Computed values

Formula, Space group, Functional, Electron band mass [m_0]
F4Fr2Mg, I4/mmm, DFT (r2SCAN), 0.38
N4Na2NpTh, P2/m, DFT (r2SCAN), 1.50
Cs2I6InV, C2/m, r²SCAN+U+rVV10, 3.10
AgScSeS, Cm, DFT (r2SCAN), 0.59